crystal & symmetry & case & method & remark & result \\
\hline
amorphous 2:1:1 indium-gallium-zinc oxide & - & O atom (bonded to 3 In and 1 Ga; to 4 In without the defect; 2.51 Å from the defect) at interstitial H (charge -1; as a hydroxyl; nearest metals In at 2.5 Å, In at 2.7 Å, Zn at 2.7 Å, In at 2.8 Å and Ga at 3.0 Å) & HSE06 on r²SCAN geometries & such values missed their lab check; a learned potential made the glass; metals trap two of the electrons, and in HSE06 such forms are almost never as stable as charge +1; includes a lasting rearrangement of the glass & nuclear quadrupole coupling constant C_Q of ¹⁷O 1.32 MHz \\
gas-phase dissociative ionization e⁻ + MoO2Cl(OtBu) → MoO2Cl + OtBu⁺ (rearranged) + 2 e⁻ & - & - & r²SCAN-D4//ωB97X-D3(BJ) & not checked against measurements & thermochemical threshold E$_{th}$(0 K) 10.31 eV \\
amorphous 5:1:3 indium-gallium-zinc oxide & - & In atom (bonded to 5 O; 3.59 Å from the defect) at an O vacancy holding one H (charge +1; as H on metal; the missing O was bonded to 3 In and 1 Ga; nearest metals Ga at 1.8 Å, In at 2.2 Å, In at 2.3 Å, In at 2.3 Å and In at 3.4 Å) & DFT (r2SCAN) & such values missed their lab check, which had only other elements; a learned potential made the glass & ¹¹⁵In nuclear quadrupole coupling constant (C_Q) -346 MHz; EFG asymmetry parameter η 0.40 \\
H$_3$NSO$_3$ dissolved in water & - & singlet, protonated at amide N; ligand, in any protonation state: sulfamate & B3LYP-D4/C-PCM with no outer waters & - & N-H bond distance (most positive H) 1.030 Å; vibrational zero-point energy 139.3 kJ/mol \\
Pd$_5$HgAs & P4/mmm & r2SCAN-optimized geometry & DFT (PBEsol) & - & Sharvin conductance per unit area through the (001) plane 0.595 ×10¹⁵ S/m²; Sharvin conductance per unit area through the (100) plane 0.511 ×10¹⁵ S/m²; Sharvin conductance per unit area through the (110) plane 0.559 ×10¹⁵ S/m²; Sharvin conductance per unit area through the (101) plane 0.544 ×10¹⁵ S/m²; Sharvin conductance per unit area through the (111) plane 0.551 ×10¹⁵ S/m² \\
2H-MoSe2 & P63/mmc & As on Mo's site & r²SCAN+rVV10 & - & nearest-neighbour As–Se distance, charge state 0 2.48 Å; As displacement from the ideal lattice site, charge state 0 0.61 Å \\
amorphous SiO2 with 4.1 OH per nm² & - & reaction O-H* + Ru(EtCp)(dmpd) → O-Ru(dmpd)* + EtCpH (Ru(EtCp)(dmpd) = (2,4-dimethylpentadienyl)(ethylcyclopentadienyl)ruthenium), 1.45 nm² cell & HSE06-D3(BJ)//r²SCAN+rVV10 & r2SCAN+rVV10 missed its lab check on barriers; an approximate top, which may be no true saddle; one patch of a glass that a learned potential made; the saddle may be that of another motion; the slab has a lower form & activation energy from the adsorbed state 1.70 eV; transition-state energy relative to the separated reactants 0.35 eV \\
process HF + B(OH)$_2$(NHSiH$_3$) → SiH$_3$(NH$_2$) + BF(OH)$_2$ in the aqueous phase & - & in pure water, 1 M undissociated molecules, continuum solvation only & DLPNO-CCSD(T)/CBS//B3LYP-D4 plus ωB97M-V/SMD solvation & ωB97M-V favors borates' fluorination far too much, to judge by measurements; the continuum hydrates HF too weakly & ΔG$_{rxn}$ at 25 °C -38.1 kJ/mol \\